First-principles data

r²SCAN with semicore states gives an O atom (bonded to 1 In, 1 Ga and 2 Zn at 1.94 to 2.21 Å) in a-InGaZnO₄ (defect-free, quenched sample 6) (remark: such values missed their lab check; a learned potential made the glass) a ¹⁷O NMR quadrupolar coupling parameter C_Q of -3.32 MHz.